{"formula": "ordered SnSe₀.₂₅S₀.₇₅", "sg": "No. 2", "xc": "hybrid DFT (HSE06)", "remark": "doubtful: it includes the strain energy of another functional's geometry", "energy relative to the Cm order with 50% unlike pairs [meV/atom]": -0.887}
{"formula": "CdAg₂SiSeTe₃", "sg": "No. 8", "case": "P1 order with 50% unlike pairs", "xc": "hybrid DFT (HSE06)", "remark": "doubtful: the differences between the cells may be largely numerical noise or rounding", "energy relative to the Cm order with 50% unlike pairs [meV/atom]": -0.057}